{"formula": "O2* → 2 O* on Al/Rh-terminated RhAl(110)", "xc": "rev-vdW-DF2", "remark": "this method missed its lab check; it probably has a faster way to split", "activation barrier from the adsorbed reactant [eV]": 0.01, "energy of the transition state relative to the gas-phase reactant [eV]": -1.51}
{"formula": "reaction Ru(EtCp)(dmpd)* → Ru(cyclo[C(CHCH3)CHCHCHCH])(dmpd)* + H* on Ru(10-11)", "case": "dmpd: 2,4-dimethylpentadienyl", "xc": "r2SCAN+rVV10//rev-vdW-DF2", "remark": "the same calculation in rev-vdW-DF2 missed its lab check", "activation barrier from the adsorbed reactant [eV]": 0.36, "energy of the transition state relative to the gas-phase reactant [eV]": -1.93}
{"formula": "the reaction Ru(cyclo[CH2CHCHCHCHCH])* → Ru* + cyclo[CH2CHCHCHCHCH]* on Al-terminated RuAl(100)", "xc": "optB88-vdW//rev-vdW-DF2", "remark": "the same calculation in rev-vdW-DF2 missed its lab check; DFT didn't follow the whole path", "activation barrier from the adsorbed reactant [eV]": 2.06}
{"formula": "dissociation of adsorbed H2O into adsorbed OH and H on Co(0001)", "xc": "r2SCAN+rVV10//rev-vdW-DF2", "remark": "the same calculation in rev-vdW-DF2 missed its lab check", "activation barrier from the adsorbed reactant [eV]": 0.87, "energy of the transition state relative to the gas-phase reactant [eV]": 0.32}
{"formula": "C2H6(a) → C2H5(a) + H(a) on Al3Sc(111)-Al/Sc", "xc": "rev-vdW-DF2", "remark": "this method missed its lab check", "activation barrier from the adsorbed reactant [eV]": 1.32, "energy of the transition state relative to the gas-phase reactant [eV]": 1.02}
{"formula": "H transfer from adsorbed Hacac to the Mo(321) surface to form adsorbed acetylacetonate", "case": "Hacac: acetylacetone (enol), acac: acetylacetonate", "xc": "RPBE//rev-vdW-DF2", "activation barrier from the adsorbed reactant [eV]": 0.59, "energy of the transition state relative to the gas-phase reactant [eV]": -0.81}
{"formula": "the reaction star-C4* → CCC* + C* on Ni-terminated δ-Ni2Si(100) (axes b < a < c)", "case": "star-C4: three bare carbon atoms around a fourth", "xc": "rev-vdW-DF2", "remark": "this method missed its lab check; the surface itself rearranges", "activation barrier from the adsorbed reactant [eV]": 0.84}
{"formula": "reaction Cu(cyclo[CCH2CH2CHCHCH2CH2CH])* → Cu* + cyclo[CCH2CH2CHCHCH2CH2CH]* on Al-terminated θ-CuAl2(001)", "xc": "r2SCAN+rVV10//rev-vdW-DF2", "remark": "the same calculation in rev-vdW-DF2 missed its lab check; the surface itself rearranges; the saddle has no imaginary mode on a rigid slab", "activation barrier from the adsorbed reactant [eV]": 0.67}
{"formula": "dissociation of adsorbed SiHF into adsorbed SiF and H on Si/Ti-terminated C54 TiSi2(131) (a < b < c setting)", "xc": "optB88-vdW//rev-vdW-DF2", "remark": "the same calculation in rev-vdW-DF2 missed its lab check", "activation barrier from the adsorbed reactant [eV]": 0.42}
{"formula": "the reaction (CH3)3CN* → CH3C(CH2)(CH3)N* + H* on Si-terminated TaSi2(10-12)", "xc": "r2SCAN+rVV10//rev-vdW-DF2", "remark": "the same calculation in rev-vdW-DF2 missed its lab check; the surface itself rearranges", "activation barrier from the adsorbed reactant [eV]": 1.63}
{"formula": "the reaction cyclo[C(CHCH3)CHCHCHCH]* → cyclo[C(CHCH2)CHCHCHCH]* + H* on Ir(211)", "xc": "optB88-vdW//rev-vdW-DF2", "remark": "the same calculation in rev-vdW-DF2 missed its lab check", "activation barrier from the adsorbed reactant [eV]": 0.52, "energy of the transition state relative to the gas-phase reactant [eV]": -3.28}
{"formula": "the reaction HCOOH* → HCO* + OH* on W(110)", "xc": "rev-vdW-DF2", "remark": "this method missed its lab check", "activation barrier from the adsorbed reactant [eV]": 0.24, "energy of the transition state relative to the gas-phase reactant [eV]": -1.57}
{"formula": "dissociation of adsorbed CH2N into adsorbed HCN and H on Rh(111)", "xc": "r2SCAN+rVV10//rev-vdW-DF2", "remark": "the same calculation in rev-vdW-DF2 missed its lab check; the slab's lower magnetic state isn't used", "activation barrier from the adsorbed reactant [eV]": 0.84}
{"formula": "the reaction Ti(cyclo[CCHCHCHCH])Cl3* → TiCl3* + cyclo[CCHCHCHCH]* on Al-terminated Al3Ti(110)", "xc": "r2SCAN+rVV10//rev-vdW-DF2", "remark": "the same calculation in rev-vdW-DF2 missed its lab check", "activation barrier from the adsorbed reactant [eV]": 0.70}
{"formula": "reaction Al(CH3CH(CH2)CH3)(Cp)* → Al(CH3CH(CH2)CH3)* + (Cp)* on Al-terminated Al3Ta(110)", "xc": "RPBE//rev-vdW-DF2", "activation barrier from the adsorbed reactant [eV]": 0.53}
{"formula": "bond cleavage in MoO2(NH3)Cl2* yielding MoO2(NH3)Cl* and Cl* on the Mo/N-terminated (001) facet of β-phase Mo2N", "xc": "rev-vdW-DF2", "remark": "this method missed its lab check", "activation barrier from the adsorbed reactant [eV]": 0.38}